Computed values

| Crystal | Symmetry | System | Method | Maximum local spin moment [μ_B] |
|---|---|---|---|---|
| Al4SSe3 | #156 | As-for-S substitution, 25% As-doped | PBE+D3 | 0.130 |